First-principles data

Calculations on Ti2SrBaO6 (Cm, #8) (+1.5% biaxial strain parallel to (001)) with PBEsol (remark: without LO-TO splitting) yield a highest Γ-point phonon frequency of 730 cm-1.
With PET-MAD-S 1.6 (machine-learned potential), we obtain for WCs4SO6 (P3, #143) (remark: without LO-TO splitting) a highest Γ-point phonon frequency of 949 cm-1.
With PBE, we obtain for L12 FePd3 (Pm-3m, #221) (remark: without LO-TO splitting) a highest Γ-point phonon frequency of 209 cm-1.
With SevenNet-0 (machine-learned potential), we obtain for InGa5P6 (R3) (remark: without LO-TO splitting) a highest Γ-point phonon frequency of 338 cm-1.
With PBE+D3(BJ), we obtain for 1T-PtSe2 (P-3m1) (remark: without LO-TO splitting) a highest Γ-point phonon frequency of 217 cm-1.
Calculations on Ta2O5 (Cmmm, #65) (+3% uniaxial deformation along [100], cell otherwise fixed) with PBE (remark: without LO-TO splitting) yield a highest Γ-point phonon frequency of 785 cm-1.
With PET-OMat-S (machine-learned potential), we obtain for Sr3Rh2S7 (I4/mmm) (remark: without LO-TO splitting) a highest Γ-point phonon frequency of 358 cm-1.
With PET-OMat-S (machine-learned potential), we obtain for Fe2CoPd (P2/m) (remark: without LO-TO splitting) a highest Γ-point phonon frequency of 283 cm-1.
With PBEsol, we obtain for K2TaBiO6 (Amm2) (remark: without LO-TO splitting) a highest Γ-point phonon frequency of 700 cm-1.
Calculations on NbZrC2 (P-6m2, #187) with PET-OMat-S (machine-learned potential) (remark: without LO-TO splitting) yield a highest Γ-point phonon frequency of 618 cm-1.
With vdW-DF-cx, we obtain for ilmenite-type TaLiO3 (R-3, #148) (remark: without LO-TO splitting) a highest Γ-point phonon frequency of 777 cm-1.
Calculations on Al2In2P3Sb (Pm, #6) with MACE-MPA-0 (machine-learned potential) (remark: without LO-TO splitting) yield a highest Γ-point phonon frequency of 363 cm-1.